Simulation summary

a-InGaZnO4 at a low density of 5.24 g/cm³, Ga atom (neighbours O at 1.88, 1.90 and 1.92 Å; H at 1.58 Å; nearest metal In at 3.05 Å; 1.58 Å from the defect) at an O vacancy holding one H (charge +1; as H on metal; the missing O was bonded to 2 Ga and 1 Zn; nearest metals Ga at 1.8 Å, Ga at 2.1 Å, Zn at 2.7 Å, In at 3.6 Å and In at 3.9 Å) / r2SCAN (remark: not checked against measurements; a learned potential made the glass; without the cell's charged background, about 0.2 eV higher per unit of positive charge; with the core hole its sign may differ) / initial-state chemical shift of the Ga 1s binding energy from its mean in the defect-free film: 0.81 eV / ΔE_B(Ga 1s, initial state) with respect to the same site in the defect-free cell: 0.35 eV